DFT results

Formula  Symmetry  Functional  Remark  Result
LaMn4As12  Im-3  DFT (r2SCAN)  -  distance between nearest arsenic atoms 2.48 angstrom; Mn–As nearest-neighbor distance 2.50 angstrom; La–As nearest-neighbor distance 3.24 angstrom
La5Se4Zn  I4/mmm, No. 139  r²SCAN+rVV10  metallic, and in good metals electrons carry most of the heat  ratio of bulk to shear moduli (K/G) 2.58; longitudinal acoustic velocity 4.05 km/s; speed of sound (transverse waves) 2.05 km/s; Debye sound velocity vD 2.29 km/s; Debye temperature 224 K; minimum lattice thermal conductivity 0.49 W/mK
CsCu2NbTe4  Pna21  r²SCAN+rVV10  -  elastic stiffness constant C11 46.6 GPa; elastic stiffness constant C12 8.2 GPa; elastic stiffness constant C13 13.4 GPa; elastic stiffness constant C22 27.6 GPa; elastic stiffness constant C23 11.5 GPa; elastic stiffness constant C33 54.3 GPa
Be13Lu  Fm-3c, No. 226  DFT (r2SCAN)  -  small-sphere absorption in water over the 400–700 nm range 15 μm²/μm³; small-sphere absorption in water over the 700–1350 nm range 8.3 μm²/μm³